Calculations on the removal of one surface atom as GaF3(g) on rearranged configuration of a-InGaZnO₄ with surface OH after HF adsorption at 3.4 molecules/nm² (1.16 nm² surface cell) with RPBE//r2SCAN+rVV10 (remark: not checked against measurements; a rebuilt layer, which a real surface needn't reach; an upper bound; one patch of a glass that a learned potential made) yield a removal energy at the easiest site found, with any ligands taken from the surface of 2.34 eV. Calculations on the removal of one surface atom as SnCl4(g) on hydroxylated rutile SnO2(110), with 4.7 terminal OH and 4.7 bridging OH per nm², after replacing 9.3 OH per nm² by Cl (1.29 nm² surface cell) with rev-vdW-DF2//r2SCAN+rVV10 (remark: not checked against measurements; an upper bound; sensitive to the slab's thickness) yield a removal energy at the easiest site found, with any ligands taken from the surface of 3.83 eV.